Calculated properties

Compound  Symmetry  Method  Mean atomic volume [Å3/atom]
CsBaSb  P-43m  r²SCAN  50.6